First-principles data

Task: estimate the HSE result for a slab cut parallel to the (10-10) plane of Zr2NiZn3 (about 9 Å thick (on the ordered crystal's own axes), with Li for the outermost Zn) (remark: doubtful).
Answer: E_vac − EF 3.35 eV

Task: estimate the HSE result for the (001) surface of CuIn4 in P4/nbm (17.3 Å film).
Answer: E_vac − EF 3.84 eV

Task: estimate the r2SCAN+SOC result for Pu (0 1 0) in #70 (9.7 Å film).
Answer: E_vac − EF 3.15 eV

Q: What does AM05 give for Au2Cu2SnBi (1 0 0) in #107 (8.4 Å film)?
A: The E_vac − EF is 4.25 eV.

Q: What does GGA-PBEsol give for ordered Ba0.5Sr0.5MgBi2 (1 0 0) in #107 (11.6 Å film)?
A: The E_vac − EF is 3.69 eV.

Task: estimate the r2SCAN+D4 result for SrAg3Ga2 (1 1 0) in #12 (8.2 Å film).
Answer: E_vac − EF 3.28 eV

Q: What does r2SCAN+SOC give for Ta3WMo2 (1 0 1) in #123 (9.1 Å film)?
A: The E_vac − EF is 3.82 eV.

Q: What does r2SCAN+SOC give for MgLaCu2Al (1 0 0) in #119 (4.1 Å film)?
A: The E_vac − EF is 3.01 eV.

Q: What does PBEsol+SOC give for Ce2O2S (11-20) in #164 (7.8 Å film)?
A: The E_vac − EF is 2.14 eV.

Task: estimate the r2SCAN+D3(BJ) result for the (110) surface of RhZnSb in F-43m (4.3 Å film).
Answer: E_vac − EF 4.42 eV

Q: What does r2SCAN+rVV10 give for Nb2CuAl3 (10-10) in #194 (4.4 Å film) (remark: doubtful: the k-mesh, or the interpolation on it, may be too coarse)?
A: The E_vac − EF is 4.29 eV.

Task: estimate the r²SCAN result for AuCoS2 (10-10) in #166 (4.8 Å film) (remark: doubtful).
Answer: E_vac − EF 5.63 eV